formula & system & method & remark & vertical transition level for charge +2 to +1 above the VBM of 4H-SiC [eV] & lattice relaxation energy following the vertical +2 → +1 transition [eV] & vertical transition level for charge +1 to +2 above the VBM of 4H-SiC [eV] & lattice relaxation energy following the vertical +1 → +2 transition [eV] & configuration coordinate displacement ΔQ for the +2/+1 transition [amu^½ Å] \\
\hline
Si vacancy near the SiO$_{2}$/4H-SiC(1-100) interface & on the 4H-SiC side, 2.8 Å from interface 1, site with 4 C nearest neighbors & hybrid DFT (HSE06) & one site in one model; the defect moves or rebonds away from this site; this method missed its lab check & 1.55 & 0.40 & 0.74 & 0.41 & 0.9 \\